First-principles data

HSEsol gives trigonal caesium hafnium chloride in P-3m1 a volume of 30 Å³ per atom.

r2SCAN predicts that triclinic AgCuF4 in P-1 has a volume of 13 Å³ per atom.

r2SCAN predicts that tetragonal cobalt distannide in I4/mcm has a density of 9.04 g/cm³, an energy above competing phases of 112 meV/atom, a cohesive energy of 3.64 eV/atom and a states at Fermi level of 0.29 per eV per atom.

Experimentally, ZnIn2S4 ((III)a layered polytype, R3m) has a density of 4.42 g/cm³. r²SCAN+rVV10 gives trigonal indium zinc sulfide in P-3m1 a density of 4.35 g/cm³ and a cohesive energy of 3.48 eV/atom.

PBE predicts that orthorhombic CeRe2Si in Cmcm has an energy of formation of -0.2 eV per atom.

r2SCAN predicts that tetragonal SrTiN2 in P4/nmm has a density of 4.65 g/cm³ and an energy above competing phases of -131 meV/atom.

HSE06 predicts that Tl2ThOF4 in Amm2 has a theoretical least direct gap of 3.54 eV.

r2SCAN gives tetragonal CaLa2Pt3Bi4 in I-42d a volume of 26 Å³ per atom.

r²SCAN+rVV10 predicts that monoclinic KGdGeSe4 in P21 has an energy of formation of -1.3 eV per atom.

r2SCAN gives trigonal Au4Ti5N4 in P-3m1 a shear modulus of 76.9 GPa and a Young's modulus of 204 GPa.

r²SCAN+rVV10 predicts that trigonal potassium aluminium sulfate in P-3 has a bulk modulus of 36 GPa.

r2SCAN gives EuNBr in C2/m an energy of formation of -1.5 eV per atom.

HSE06 gives RbNbS2 in P63/mmc a theoretical least direct gap of 1.42 eV.

r2SCAN predicts that orthorhombic NiMnS2 in Pnnm has a largest atomic moment of 4.09 μB, a magnetisation of 0.00 T and a lead of parallel spins over the best other order of -89.7 meV per magnetic atom.

HSE06 predicts that rhombohedral LiSnN in R3m has a theoretical band gap of 1.6 eV.

HSE06 with spin-orbit coupling gives LiIrSe2 in P-3m1 an excess of the least direct gap over the band gap by HSE06 with spin-orbit coupling of 0.13 eV and a narrowing of HSE06's band gap by spin-orbit coupling of -0.01 eV.